First-principles data

Within DFT-PBEsol, PbVO3 [#123] is found to have a calculated band gap of 0.00 eV.
Within DFT (r2SCAN), CeBiO2Te [#11] is found to have a net magnetic moment of 0.18 μB/atom.